Simulation summary

With r²SCAN ΔSCF on r²SCAN+rVV10 geometries, we obtain for an O atom (in C4H13N2OSi; bonded to H and Si; accepting an H bond from O, donating an H bond to O) of the adsorbed product of the step O-SiH(NMe2)2* + H2O2 → O-Si(NMe2)2(OH)* + H2O (earlier: SiH(NMe2)3 binds at O-H and loses NMe2 as HNMe2) on SiO$_2$(101) (α-cristobalite, single SiOH: 4.9 nm⁻²) (surface coverage 0.61 nm⁻²) (remark: its lab check passed, but had no case like this; the product may have lower forms) an O 1s BE (vs. E$_{vac}$ of the adsorbate-free surface, one-point calibration to experiment) of 538.54 eV, an O 1s BE shift from the substrate signal of 0.56 eV, an O 1s XPS shift due to initial-state effects, measured from the substrate's own peak of 0.26 eV and a core-hole screening contribution to the O 1s BE shift relative to the substrate signal of 0.30 eV. Calculations on a surface O atom (bonded to 3 Al; 1.3 Å below the adsorbate-free surface's top heavy atom) beside intact adsorbed acetic acid on bare a-Al$_2$O$_3$ surface (surface coverage 0.90 nm⁻²) with r²SCAN ΔSCF on r²SCAN+rVV10 geometries (remark: one small patch, and a learned potential made the glass; at best metastable, as a reacted form is lower) yield an O 1s BE (vs. E$_{vac}$ of the adsorbate-free surface, one-point calibration to experiment) of 537.33 eV, an O 1s BE shift from the substrate signal of 0.46 eV, an O 1s XPS shift due to initial-state effects, measured from the substrate's own peak of 0.31 eV and a core-hole screening contribution to the O 1s BE shift relative to the substrate signal of 0.15 eV. Calculations on an O atom (bonded to Mo) of intact adsorbed MoO2Cl2 on hydroxyl-covered m-HfO$_2$($\bar{1}$11) with terminal OH at 2.3/nm², bridging OH at 2.3/nm² and H$_2$O at 2.3/nm² (surface coverage 0.76 nm⁻²) with HSE06 ΔSCF on r²SCAN+rVV10 geometries (remark: its lab check passed, but had no case like this; a bond of the surface opens) yield an O 1s BE (vs. E$_{vac}$ of the adsorbate-free surface, one-point calibration to experiment) of 536.09 eV and an O 1s BE shift from the substrate signal of 1.37 eV.